Relaxed structures from a DFT study of acetic acid adsorbed on bare amorphous HfO2

They can include metastable forms and reference structures, such as a clean host or a free molecule. Learned potentials proposed many of the starting structures, and made any amorphous part.

A slab (C2H10Hf28O61), relaxed in r2SCAN+rVV10 with the first 49 atoms held:
101
Lattice="11.0452 0 0 -0.3012 10.8186 0 0 0 32" pbc="T T F"
H 3.936 6.808 5
O 4.146 7.473 5.655
H 0.503 1.544 6.021
H 2.618 3.776 6.006
O 1.034 0.885 6.479
O 1.971 3.436 6.627
H 6.892 8.544 6.691
O 1.544 9.102 6.869
O 9.528 8.735 7.066
Hf 3.057 7.979 7.209
H 4.377 10.627 7.22
O 2.018 6.307 7.3
O 4.565 9.685 7.311
O 6.901 8.257 7.61
Hf -0.088 9.996 7.559
O 10.165 4.413 7.75
Hf 2.333 1.742 7.914
O 4.261 1.958 7.916
Hf 1.026 4.792 7.981
H 6.879 6.044 7.958
O 9.872 0.572 8.287
O 6.962 5.309 8.578
O 7.571 2.533 8.751
Hf 8.725 8.243 8.782
O 1.72 0.124 8.932
Hf 5.617 9.168 9.042
O 1.548 3.061 9.13
Hf 8.717 4.309 9.109
O 3.958 7.954 9.117
Hf 5.618 2.347 9.356
O 9.403 6.454 9.389
O 10.53 9.066 9.431
O 5.564 0.263 9.567
Hf 8.797 1.012 9.78
O 7.66 9.826 9.836
O 0.983 5.385 9.872
O 5.046 4.194 9.951
O 6.887 7.56 9.973
O 9.74 2.813 10.215
Hf 6.206 5.764 10.69
O 1.466 8.172 10.661
Hf 0.733 10.249 10.7
Hf -0.152 6.857 10.828
Hf 0.517 3.438 10.92
O 7.726 4.499 10.956
O 4.279 2.079 11.061
O 6.846 1.814 11.203
Hf 3.387 7.977 11.179
O 5.192 9.052 11.168
O 9.917 0.152 11.293
O 4.132 6.116 11.347
O 0.952 1.482 11.352
O 2.828 10.207 11.5
Hf 5.124 0.274 11.617
O 10.305 5.042 11.592
Hf 7.39 8.719 11.741
Hf 3.961 3.94 11.761
O 9.415 8.065 11.851
O 2.012 4.108 12.192
O 6.757 6.898 12.413
O 6.668 10.425 12.583
Hf 7.414 3.096 12.665
O 5.714 4.455 12.683
O 0.476 9.873 12.745
O 0.506 6.843 12.877
Hf 10.716 1.012 13
O 10.935 3.095 13.234
O 3.074 8.173 13.237
O 8.719 1.635 13.407
O 4.467 0.333 13.491
Hf 10.374 5.115 13.565
O 3.748 3.028 13.74
O 8.384 4.693 13.678
Hf 10.27 8.564 13.796
O 7.954 8.659 13.939
Hf 2.345 10.184 13.873
O 1.52 1.16 14.005
O 6.278 2.525 14.227
Hf 1.823 3.179 14.199
Hf 7.61 6.536 14.182
Hf 2.011 6.825 14.294
Hf 7.65 10.747 14.269
O 9.69 10.438 14.451
O 9.602 6.764 14.62
O 0.952 5.035 14.738
O 3.56 5.581 14.677
Hf 5.099 4.339 14.791
O 1.044 8.49 14.921
Hf 4.956 1.118 15.273
O 6.359 5.763 15.396
O 3.097 10.758 15.645
O 6.597 0.111 15.651
O 1.845 2.884 16.194
O 4.795 2.963 16.322
H 0.944 0.461 16.984
H 4.112 2.942 17.074
C 1.995 2.244 17.319
H 10.968 1.78 17.563
C 0.894 1.3 17.684
O 2.994 2.4 18.02
H 1.022 0.935 18.699

A slab (C2H10Hf28O61), relaxed in r2SCAN+rVV10 with the first 49 atoms held:
101
Lattice="11.0452 0 0 -0.3012 10.8186 0 0 0 32" pbc="T T F"
H 3.936 6.808 5
O 4.146 7.473 5.655
H 0.503 1.544 6.021
H 2.618 3.776 6.006
O 1.034 0.885 6.479
O 1.971 3.436 6.627
H 6.892 8.544 6.691
O 1.544 9.102 6.869
O 9.528 8.735 7.066
Hf 3.057 7.979 7.209
H 4.377 10.627 7.22
O 2.018 6.307 7.3
O 4.565 9.685 7.311
O 6.901 8.257 7.61
Hf -0.088 9.996 7.559
O 10.165 4.413 7.75
Hf 2.333 1.742 7.914
O 4.261 1.958 7.916
Hf 1.026 4.792 7.981
H 6.879 6.044 7.958
O 9.872 0.572 8.287
O 6.962 5.309 8.578
O 7.571 2.533 8.751
Hf 8.725 8.243 8.782
O 1.72 0.124 8.932
Hf 5.617 9.168 9.042
O 1.548 3.061 9.13
Hf 8.717 4.309 9.109
O 3.958 7.954 9.117
Hf 5.618 2.347 9.356
O 9.403 6.454 9.389
O 10.53 9.066 9.431
O 5.564 0.263 9.567
Hf 8.797 1.012 9.78
O 7.66 9.826 9.836
O 0.983 5.385 9.872
O 5.046 4.194 9.951
O 6.887 7.56 9.973
O 9.74 2.813 10.215
Hf 6.206 5.764 10.69
O 1.466 8.172 10.661
Hf 0.733 10.249 10.7
Hf -0.152 6.857 10.828
Hf 0.517 3.438 10.92
O 7.726 4.499 10.956
O 4.279 2.079 11.061
O 6.846 1.814 11.203
Hf 3.387 7.977 11.179
O 5.192 9.052 11.168
O 9.928 0.151 11.286
O 0.957 1.48 11.348
O 4.132 6.123 11.344
O 10.303 5.039 11.592
O 2.812 10.215 11.553
Hf 5.146 0.294 11.652
Hf 7.387 8.718 11.746
Hf 3.966 3.945 11.768
O 9.414 8.067 11.853
O 2.011 4.113 12.191
O 6.758 6.9 12.415
Hf 7.437 3.118 12.63
O 6.672 10.43 12.59
O 5.729 4.453 12.666
O 0.473 9.858 12.729
O 0.5 6.844 12.88
Hf 10.722 1.018 12.995
O 10.951 3.093 13.246
O 3.07 8.158 13.226
O 8.738 1.644 13.388
O 4.46 0.283 13.542
Hf 10.38 5.114 13.568
O 3.754 3.039 13.722
O 8.393 4.694 13.686
Hf 10.257 8.555 13.796
Hf 2.316 10.152 13.775
O 7.955 8.665 13.945
O 1.537 1.138 13.987
O 6.287 2.472 14.131
Hf 1.838 3.168 14.22
Hf 7.607 6.532 14.189
Hf 2.012 6.814 14.306
Hf 7.666 10.77 14.272
O 9.7 10.44 14.435
O 9.607 6.766 14.629
O 0.951 5.036 14.745
O 3.55 5.601 14.714
Hf 5.088 4.332 14.84
O 1.067 8.52 14.898
Hf 5.05 1.258 15.269
O 6.373 5.768 15.412
O 6.663 0.203 15.687
O 3.088 10.76 15.685
O 1.902 2.854 16.188
O 4.813 2.972 16.237
H 2.798 0.227 16.429
C 2.118 2.425 17.407
O 2.248 1.238 17.677
H 3.16 4.026 18.272
H 1.41 4.226 18.311
C 2.215 3.503 18.44
H 2.206 3.082 19.441

A slab (C2H10Hf28O61), relaxed in r2SCAN+rVV10 with the first 49 atoms held:
101
Lattice="11.0452 0 0 -0.3012 10.8186 0 0 0 32" pbc="T T F"
H 3.936 6.808 5
O 4.146 7.473 5.655
H 0.503 1.544 6.021
H 2.618 3.776 6.006
O 1.034 0.885 6.479
O 1.971 3.436 6.627
H 6.892 8.544 6.691
O 1.544 9.102 6.869
O 9.528 8.735 7.066
Hf 3.057 7.979 7.209
H 4.377 10.627 7.22
O 2.018 6.307 7.3
O 4.565 9.685 7.311
O 6.901 8.257 7.61
Hf -0.088 9.996 7.559
O 10.165 4.413 7.75
Hf 2.333 1.742 7.914
O 4.261 1.958 7.916
Hf 1.026 4.792 7.981
H 6.879 6.044 7.958
O 9.872 0.572 8.287
O 6.962 5.309 8.578
O 7.571 2.533 8.751
Hf 8.725 8.243 8.782
O 1.72 0.124 8.932
Hf 5.617 9.168 9.042
O 1.548 3.061 9.13
Hf 8.717 4.309 9.109
O 3.958 7.954 9.117
Hf 5.618 2.347 9.356
O 9.403 6.454 9.389
O 10.53 9.066 9.431
O 5.564 0.263 9.567
Hf 8.797 1.012 9.78
O 7.66 9.826 9.836
O 0.983 5.385 9.872
O 5.046 4.194 9.951
O 6.887 7.56 9.973
O 9.74 2.813 10.215
Hf 6.206 5.764 10.69
O 1.466 8.172 10.661
Hf 0.733 10.249 10.7
Hf -0.152 6.857 10.828
Hf 0.517 3.438 10.92
O 7.726 4.499 10.956
O 4.279 2.079 11.061
O 6.846 1.814 11.203
Hf 3.387 7.977 11.179
O 5.192 9.052 11.168
O 9.947 0.192 11.291
O 4.16 6.131 11.335
O 0.995 1.504 11.387
O 2.825 10.174 11.486
Hf 5.09 0.279 11.636
O 10.303 5.052 11.606
Hf 3.988 3.957 11.735
O 9.419 8.087 11.832
Hf 7.381 8.729 11.752
O 2.014 4.153 12.165
O 6.744 6.902 12.426
Hf 7.428 3.098 12.634
O 5.739 4.422 12.639
O 6.654 10.444 12.584
O 0.469 9.938 12.764
O 0.488 6.836 12.931
Hf 10.748 1.05 13.031
O -0.061 3.144 13.212
O 3.116 8.093 13.283
O 8.756 1.671 13.401
O 4.426 0.24 13.523
O 3.778 2.882 13.535
Hf 10.336 5.146 13.59
O 8.354 4.721 13.683
Hf 10.233 8.574 13.786
O 7.944 8.682 13.926
Hf 1.926 3.348 14.04
Hf 2.27 10.214 13.96
O 1.545 1.276 14.141
H 4.402 8.081 14.128
O 6.287 2.444 14.184
Hf 7.518 6.532 14.221
Hf 7.64 10.789 14.268
O 3.354 5.203 14.398
Hf 2.001 6.8 14.425
O 9.673 10.463 14.444
O 9.529 6.784 14.636
Hf 5.069 4.123 14.764
O 0.88 5.002 14.861
O 5.082 8.175 14.899
O 0.984 8.542 14.88
Hf 4.922 1.052 15.316
O 6.267 5.626 15.384
O 6.645 0.136 15.715
O 3.107 10.617 15.71
O 3.312 7.436 16.045
C 4.466 7.899 16.023
O 4.481 2.831 16.129
H 5.864 9.025 17.137
C 5.235 8.145 17.261
H 5.87 7.269 17.425
H 4.555 8.252 18.101

A slab (C2H10Hf28O61), relaxed in r2SCAN+rVV10 with the first 49 atoms held:
101
Lattice="11.0452 0 0 -0.3012 10.8186 0 0 0 32" pbc="T T F"
H 3.936 6.808 5
O 4.146 7.473 5.655
H 0.503 1.544 6.021
H 2.618 3.776 6.006
O 1.034 0.885 6.479
O 1.971 3.436 6.627
H 6.892 8.544 6.691
O 1.544 9.102 6.869
O 9.528 8.735 7.066
Hf 3.057 7.979 7.209
H 4.377 10.627 7.22
O 2.018 6.307 7.3
O 4.565 9.685 7.311
O 6.901 8.257 7.61
Hf -0.088 9.996 7.559
O 10.165 4.413 7.75
Hf 2.333 1.742 7.914
O 4.261 1.958 7.916
Hf 1.026 4.792 7.981
H 6.879 6.044 7.958
O 9.872 0.572 8.287
O 6.962 5.309 8.578
O 7.571 2.533 8.751
Hf 8.725 8.243 8.782
O 1.72 0.124 8.932
Hf 5.617 9.168 9.042
O 1.548 3.061 9.13
Hf 8.717 4.309 9.109
O 3.958 7.954 9.117
Hf 5.618 2.347 9.356
O 9.403 6.454 9.389
O 10.53 9.066 9.431
O 5.564 0.263 9.567
Hf 8.797 1.012 9.78
O 7.66 9.826 9.836
O 0.983 5.385 9.872
O 5.046 4.194 9.951
O 6.887 7.56 9.973
O 9.74 2.813 10.215
Hf 6.206 5.764 10.69
O 1.466 8.172 10.661
Hf 0.733 10.249 10.7
Hf -0.152 6.857 10.828
Hf 0.517 3.438 10.92
O 7.726 4.499 10.956
O 4.279 2.079 11.061
O 6.846 1.814 11.203
Hf 3.387 7.977 11.179
O 5.192 9.052 11.168
O 9.942 0.187 11.292
O 4.164 6.131 11.326
O 0.987 1.498 11.378
O 2.824 10.184 11.49
Hf 5.097 0.279 11.629
O 10.304 5.055 11.617
Hf 3.999 3.959 11.741
Hf 7.386 8.732 11.743
O 9.42 8.087 11.849
O 2.026 4.113 12.145
O 6.77 6.893 12.409
Hf 7.447 3.1 12.628
O 5.756 4.431 12.632
O 6.674 10.45 12.568
O 0.477 9.935 12.759
O 0.493 6.827 12.941
Hf 10.752 1.044 13.031
O -0.065 3.14 13.198
O 3.066 8.118 13.268
O 8.755 1.666 13.41
O 4.459 0.222 13.515
O 3.808 2.846 13.552
Hf 10.357 5.146 13.605
O 8.354 4.723 13.723
Hf 10.265 8.572 13.802
O 7.895 8.662 13.949
Hf 2.303 10.158 13.916
Hf 1.93 3.322 14.021
O 1.544 1.27 14.12
O 6.307 2.498 14.197
Hf 7.546 6.553 14.193
O 3.369 5.187 14.257
Hf 7.631 10.784 14.267
Hf 2.055 6.808 14.401
O 9.663 10.445 14.439
O 9.546 6.79 14.646
Hf 5.066 4.154 14.729
O 0.909 4.973 14.848
O 0.996 8.556 14.877
Hf 4.896 1.096 15.281
O 6.129 5.842 15.353
O 6.603 0.155 15.676
O 3.089 10.655 15.689
O 4.48 2.897 16.117
O 3.049 7.112 16.241
H 5.396 6.781 16.349
O 5.078 7.441 17.074
C 3.806 7.661 17.068
H 2.994 9.505 17.519
C 3.278 8.603 18.078
H 2.372 8.191 18.52
H 4.021 8.841 18.832

A slab (C2H10Hf28O61), relaxed in r2SCAN+rVV10 with the first 49 atoms held:
101
Lattice="11.0452 0 0 -0.3012 10.8186 0 0 0 32" pbc="T T F"
H 3.936 6.808 5
O 4.146 7.473 5.655
H 0.503 1.544 6.021
H 2.618 3.776 6.006
O 1.034 0.885 6.479
O 1.971 3.436 6.627
H 6.892 8.544 6.691
O 1.544 9.102 6.869
O 9.528 8.735 7.066
Hf 3.057 7.979 7.209
H 4.377 10.627 7.22
O 2.018 6.307 7.3
O 4.565 9.685 7.311
O 6.901 8.257 7.61
Hf -0.088 9.996 7.559
O 10.165 4.413 7.75
Hf 2.333 1.742 7.914
O 4.261 1.958 7.916
Hf 1.026 4.792 7.981
H 6.879 6.044 7.958
O 9.872 0.572 8.287
O 6.962 5.309 8.578
O 7.571 2.533 8.751
Hf 8.725 8.243 8.782
O 1.72 0.124 8.932
Hf 5.617 9.168 9.042
O 1.548 3.061 9.13
Hf 8.717 4.309 9.109
O 3.958 7.954 9.117
Hf 5.618 2.347 9.356
O 9.403 6.454 9.389
O 10.53 9.066 9.431
O 5.564 0.263 9.567
Hf 8.797 1.012 9.78
O 7.66 9.826 9.836
O 0.983 5.385 9.872
O 5.046 4.194 9.951
O 6.887 7.56 9.973
O 9.74 2.813 10.215
Hf 6.206 5.764 10.69
O 1.466 8.172 10.661
Hf 0.733 10.249 10.7
Hf -0.152 6.857 10.828
Hf 0.517 3.438 10.92
O 7.726 4.499 10.956
O 4.279 2.079 11.061
O 6.846 1.814 11.203
Hf 3.387 7.977 11.179
O 5.192 9.052 11.168
O 9.928 0.151 11.286
O 0.957 1.481 11.348
O 4.132 6.123 11.344
O 10.303 5.039 11.592
O 2.812 10.215 11.553
Hf 5.145 0.294 11.652
Hf 7.386 8.718 11.746
Hf 3.966 3.945 11.767
O 9.414 8.067 11.853
O 2.011 4.114 12.191
O 6.758 6.9 12.415
Hf 7.437 3.118 12.629
O 6.672 10.431 12.59
O 5.728 4.453 12.666
O 0.473 9.859 12.729
O 0.5 6.844 12.88
Hf 10.722 1.018 12.995
O 10.951 3.093 13.245
O 3.07 8.158 13.226
O 8.738 1.644 13.388
O 4.46 0.282 13.542
Hf 10.38 5.114 13.568
O 3.755 3.038 13.721
O 8.393 4.694 13.686
Hf 10.257 8.555 13.795
Hf 2.316 10.152 13.775
O 7.955 8.665 13.945
O 1.537 1.138 13.987
O 6.286 2.471 14.13
Hf 1.839 3.168 14.219
Hf 7.607 6.533 14.189
Hf 2.011 6.814 14.306
Hf 7.666 10.77 14.272
O 9.7 10.441 14.435
O 9.607 6.766 14.629
O 0.95 5.036 14.745
O 3.55 5.601 14.713
Hf 5.088 4.333 14.839
O 1.067 8.521 14.898
Hf 5.05 1.259 15.269
O 6.373 5.768 15.412
O 6.663 0.204 15.687
O 3.087 10.762 15.685
O 1.904 2.855 16.187
O 4.814 2.973 16.236
H 2.799 0.23 16.431
C 2.126 2.433 17.407
O 2.26 1.249 17.683
H 3.179 4.026 18.269
H 1.432 4.251 18.293
C 2.226 3.518 18.433
H 2.203 3.105 19.438

A slab (C2H10Hf28O61), relaxed in r2SCAN+rVV10 with the first 49 atoms held:
101
Lattice="11.0452 0 0 -0.3012 10.8186 0 0 0 32" pbc="T T F"
H 3.936 6.808 5
O 4.146 7.473 5.655
H 0.503 1.544 6.021
H 2.618 3.776 6.006
O 1.034 0.885 6.479
O 1.971 3.436 6.627
H 6.892 8.544 6.691
O 1.544 9.102 6.869
O 9.528 8.735 7.066
Hf 3.057 7.979 7.209
H 4.377 10.627 7.22
O 2.018 6.307 7.3
O 4.565 9.685 7.311
O 6.901 8.257 7.61
Hf -0.088 9.996 7.559
O 10.165 4.413 7.75
Hf 2.333 1.742 7.914
O 4.261 1.958 7.916
Hf 1.026 4.792 7.981
H 6.879 6.044 7.958
O 9.872 0.572 8.287
O 6.962 5.309 8.578
O 7.571 2.533 8.751
Hf 8.725 8.243 8.782
O 1.72 0.124 8.932
Hf 5.617 9.168 9.042
O 1.548 3.061 9.13
Hf 8.717 4.309 9.109
O 3.958 7.954 9.117
Hf 5.618 2.347 9.356
O 9.403 6.454 9.389
O 10.53 9.066 9.431
O 5.564 0.263 9.567
Hf 8.797 1.012 9.78
O 7.66 9.826 9.836
O 0.983 5.385 9.872
O 5.046 4.194 9.951
O 6.887 7.56 9.973
O 9.74 2.813 10.215
Hf 6.206 5.764 10.69
O 1.466 8.172 10.661
Hf 0.733 10.249 10.7
Hf -0.152 6.857 10.828
Hf 0.517 3.438 10.92
O 7.726 4.499 10.956
O 4.279 2.079 11.061
O 6.846 1.814 11.203
Hf 3.387 7.977 11.179
O 5.192 9.052 11.168
O 9.943 0.191 11.288
O 4.164 6.134 11.323
O 0.994 1.494 11.374
O 2.81 10.184 11.547
Hf 5.137 0.294 11.644
O 10.314 5.054 11.612
Hf 4.002 3.96 11.747
O 9.417 8.085 11.838
Hf 7.387 8.719 11.75
O 2.029 4.111 12.151
O 6.768 6.891 12.414
Hf 7.457 3.117 12.626
O 5.762 4.429 12.635
O 6.674 10.447 12.579
O 0.466 9.932 12.727
Hf 10.754 1.047 13.026
O 0.484 6.84 12.954
O -0.06 3.131 13.186
O 3.065 8.128 13.262
O 8.753 1.663 13.402
O 4.437 0.258 13.523
O 3.812 2.873 13.561
Hf 10.384 5.153 13.603
O 8.392 4.713 13.691
Hf 10.266 8.558 13.8
Hf 2.286 10.093 13.779
O 7.92 8.666 13.945
Hf 1.93 3.291 14.02
O 1.556 1.251 14.114
O 6.304 2.503 14.196
Hf 7.569 6.532 14.203
O 3.418 5.258 14.267
Hf 7.664 10.773 14.267
O 9.687 10.451 14.431
Hf 2.076 6.798 14.466
O 9.57 6.783 14.666
Hf 5.078 4.219 14.753
O 0.932 4.944 14.84
O 1.005 8.634 14.824
Hf 4.982 1.173 15.235
O 6.252 5.741 15.349
O 6.647 0.21 15.675
O 3.156 10.565 15.68
O 4.494 2.9 16.114
O 2.678 7.103 16.355
H 2.926 9.994 16.467
C 2.382 7.733 17.468
O 2.575 8.928 17.644
H 0.865 6.421 18.167
C 1.797 6.855 18.535
H 2.475 6.024 18.735
H 1.613 7.422 19.442
